First-principles data

Cs2SeBr3I3 in R3m, No. 160; GGA-PBEsol; V/N: 37.7 Å^3/atom
K3ClI2 in P-3m1, +2.4% biaxial strain in the (11-20) plane, other dimensions held; MACE-MPA-0 (machine-learned potential); elastic strain energy: 4.132 meV/atom; mean in-plane stress (negative in compression): 0.636 GPa
B4NP2As in Amm2, No. 38, at a pressure of 12 GPa; GGA-PBEsol; lattice parameter a: 3.041 Å; lattice parameter b: 6.118 Å; c lattice constant: 8.601 Å; calculated density: 4.028 g/cc; average nearest-neighbor distance: 1.757 Å; shortest As–neighbor distance in the first coordination shell: 1.906 Å
Hf6Co7Ga8Al8 in Fm-3m; GGA-PBE; net magnetization: 0.00 μB/atom
Ti4W3IrSi8 in Pm, No. 6, at a pressure of 12 GPa; PET-OMAD-S (machine-learned potential); V/N: 13.3 Å^3/atom
MnRu3 in Pmmm; MACE-MPA-0 (machine-learned potential); GH: 152.0 GPa; Hill Young's modulus EH: 378.8 GPa; Poisson's ratio (Voigt–Reuss–Hill average): 0.246; longitudinal acoustic velocity (polycrystalline average): 6.425 km s⁻¹; polycrystalline transverse sound velocity: 3.728 km s⁻¹; Debye temperature derived from elastic moduli: 516.1 K
Ta2IrCo5 in Amm2, No. 38, (010) plane strained biaxially by -1.2%; MACE-MPA-0 (machine-learned potential); elastic strain energy: 4.643 meV/atom; mean in-plane stress (negative in compression): -4.858 GPa
Sn2GeSiO8 in Pm, No. 6, under biaxial strain of +1.5% in the (001) plane, other dimensions fixed; revTPSS; electron effective mass m*: 0.21 m_0